Simulation summary

Task: estimate the r2SCAN+D3(BJ) result for trigonal Ag$_{8}$CuSn$_{3}$ (P3m1) (external pressure of 0.5 GPa) (remark: doubtful).
Answer: density of states within about 0.4 eV of the Fermi level 0.341 states/eV per atom

Task: estimate the HSE03 result for delafossite CuO$_{2}$Sc (R$\bar{3}$m).
Answer: mean electron effective mass 0.69 electron masses

Task: estimate the HSE06+D3(BJ) result for ordered NbS0.5Se0.5Te (#156) (P3m1 order with 4% unlike pairs).
Answer: calculated band gap 0.00 eV

Q: What does LAK give for cubic AsBaO$_{3}$ (Fm$\bar{3}$m)?
A: The calculated band gap is 0.93 eV.

Task: estimate the DFT-PBEsol result for tetragonal Al$_{2}$MnNi (P4/mmm).
Answer: formation energy -0.46 eV per atom

Task: estimate the hybrid DFT (HSE06) result for hexagonal CePbZn (P6$_{3}$/mmc).
Answer: density of states within about 0.2 eV of the Fermi level 0.778 states/eV per atom, spin polarisation near the Fermi level 31.00 % and largest spin moment on one atom 1.007 μB

Q: What does AM05 give for tetragonal Ge$_{7}$Si (P$\bar{4}$m2) (+1.5% axial strain in the [001] direction)?
A: The energy relative to the unstrained cell is 1.517 meV/atom and the uniaxial stress, positive in tension is 1.448 GPa.

Q: What does DSH give for alpha-CF$_{4}$?
A: The calculated band gap is 17.57 eV.

Q: What does DFT-PBEsol give for trigonal AlAsGaSb (P3m1)?
A: The shear modulus (Hill average) is 31.26 GPa, the Young's modulus (Hill average) is 79.51 GPa, the elastic constant C11 is 100.3 GPa, the elastic constant C12 is 39.36 GPa, the elastic constant C13 is 28.79 GPa and the elastic constant C33 is 128.9 GPa.

Q: What does TASK give for trigonal Al$_{2}$LuO$_{6}$Y (P$\bar{3}$m1) (-1% axial strain in the [1$\bar{1}$00] direction)?
A: The calculated smallest direct gap is 6.092 eV.

Q: What does HSE06+D3 give for LuHI2 (P63/mmc) (+0.8% uniaxial strain along [11-20])?
A: The calculated smallest direct gap is 4.077 eV and the energy relative to the unstrained cell is 0.387 meV/atom.

Q: What does PET-OMAD-S (machine-learned potential) give for tetragonal TaV$_{4}$Zr (I$\bar{4}$m2)?
A: The volume is 15.2 Å³ per atom.

Task: estimate the DFT (r2SCAN) result for vacancy-ordered double perovskite Cl$_{6}$Cs$_{2}$Te (Fm$\bar{3}$m).
Answer: shear modulus (Hill average) 6.86 GPa, Young's modulus (Hill average) 17.36 GPa, elastic constant C11 19.41 GPa, elastic constant C12 8.78 GPa and elastic constant C44 8.14 GPa

Task: estimate the PET-OMat-S (machine-learned potential) result for Mg3IrAu2 (P4/mmm).
Answer: lowest optical phonon at the zone centre (negative if imaginary) 55.67 cm⁻¹

Q: What does DFT (r2SCAN) give for orthorhombic O$_{7}$TaY$_{3}$ (Cmcm)?
A: The hole mass (harmonic mean over directions) is 1.733 m_e.

Task: estimate the hybrid DFT (HSE06) result for orthorhombic Ge$_{3}$SeTe$_{2}$ (Pmmn) (+2.4% axial strain in the [100] direction).
Answer: calculated smallest direct gap 0.761 eV

Task: estimate the PET-OMat-S (machine-learned potential) result for tetragonal Al$_{4}$Co$_{5}$Pb (P4/mmm).
Answer: elastic constant C11 223.1 GPa, elastic constant C12 108.5 GPa, elastic constant C13 86.95 GPa, elastic constant C33 224.4 GPa and elastic constant C44 -93.50 GPa

Q: What does rMS-RPBEl give for monoclinic O$_{8}$SnTa$_{3}$ (P2)?
A: The reflectance at 589 nm is 17.43 %, the refractive index at 589 nm is 2.407, the extinction coefficient at 589 nm is 0.231, the refractive index at 193 nm is 1.972 and the extinction coefficient at 193 nm is 1.630.

Q: What does rev-vdW-DF2 give for rhombohedral AsINi$_{2}$ (R3m)?
A: The calculated band gap is 0.00 eV.

Task: estimate the DFT-PBEsol result for CsCl-type AgLi (keeping the AgZn lattice).
Answer: density of states within about 0.2 eV of the Fermi level 0.298 states/eV per atom and mean Fermi velocity 10.14 10⁵ m/s

Q: What does DFT-PBEsol give for cubic CrCuPt$_{6}$ (Fm$\bar{3}$m) (external pressure of 6 GPa)?
A: The spin polarisation near the Fermi level is 21.49 % and the largest spin moment on one atom is 2.305 μB.

Q: What does optB88-vdW give for trigonal InN$_{6}$Sc$_{4}$Y (P3m1)?
A: The hole mass (harmonic mean over directions) is 0.405 m_e.

Q: What does PET-OMAD-S (machine-learned potential) give for ZrAl5C4 (P3m1) (remark: without LO-TO splitting)?
A: The highest zone-center phonon frequency is 623 cm⁻¹.

Task: estimate the r2SCAN+D3(BJ)-ATM result for tetragonal N$_{2}$O$_{5}$Zr$_{4}$ (I4cm).
Answer: mean electron effective mass 0.82 electron masses